reaction SiN(CH3)2* → N(CH3)2* + Si* on Si-terminated ZrSi2(021) (axes c < a < b) by rev-vdW-DF2 (remark: not checked against measurements) -> reaction energy at infinite separation of the adsorbed species -0.39 eV
non-crystalline In–Ga–Zn oxide with [In]:[Ga]:[Zn] = 1:2:1, In atom (neighbours O at 2.07, 2.08, 2.28 and 2.40 Å; H at 1.81 Å; nearest metal Ga at 3.05 Å; 1.81 Å from the defect) at an O vacancy holding one H (charge +1; as H on metal; the missing O was bonded to 3 In and 1 Ga; nearest metals In at 1.9 Å, In at 2.5 Å, In at 2.6 Å, Ga at 2.7 Å and Zn at 3.0 Å) by LAK ΔSCF on r2SCAN geometries (remark: not checked against measurements; a learned potential made the glass; includes a lasting rearrangement of the glass; without the cell's charged background, about 0.2 eV higher per unit of positive charge) -> core-electron binding energy shift ΔCEBE of In 3d from the In mean in the defect-free film 0.23 eV